First-principles data

Task: estimate the vdW-DF-cx result for ordered Ga0.2Al0.8P in Cm.
Answer: computed maximum bandgap in the neighbourhood of the Fermi energy 1.464 eV and computed energy gap between occupied and unoccupied states 1.464 eV

Task: estimate the GGA-PBE result for the (010) surface of Ti2N2O in Cmc21 (9.1 Å film).
Answer: average nearest-neighbor distance 1.825 Å, extent of the slab's atomic coordinates along the surface normal 8.810 Å and min. internuclear distance 1.762 Å